crystal; space group; case; method; remark; magnetic moment [μB per atom]
Mn3CdTe4; #164; at 1.5 GPa; RPBE; -; 0.62
Mn3FeF8; P2/m; -; GGA-PBEsol; -; 0.08
Co3CdO4; #156; -; HSE03; not the ground state; 1.12
Ca2TiCrO6; P4/mmm; at 8 GPa; GGA-PBE; -; 0.20